First-principles data

Q: What does SevenNet-0 (machine-learned potential) give for O6 Pb1 Ru2 Sr1 (I-42m, #121) (remark: doubtful: the cell and its end members may not have kept one structure)?
A: The enthalpy of mixing ΔH_mix from the I4/mcm end members SrRuO3 and PbRuO3 is -0.043 meV atom⁻¹.